First-principles data

Calculations on the (100) surface of ScHfIr2 (I4/mmm) (6.6 Å film) with GGA-PBEsol yield an electron work function of 4.3 eV.
Calculations on the (10-11) surface of Ca4Ga2Al (R-3m) (4.4 Å film) with GGA-PBEsol yield an electron work function of 2.4 eV.